{"formula": "bare copper(111)", "case": "reaction HfCl4 → HfCl3* + Cl* at a full inhibitor layer of phenylphosphonic acid (bound by PhPO3H2 → PC6H6O3* + ½ H2; 4.7 per nm²), supercell area of 1.48 nm²", "xc": "r²SCAN+rVV10", "remark": "not checked against measurements; the inhibitors move aside, over an unknown barrier; the top may be a constrained point on the way into the layer", "transition-state energy relative to the separated reactants [eV]": 2.56, "shift of the transition-state energy by the inhibitor, inhibited less uninhibited surface, each at its best site [eV]": 3.67}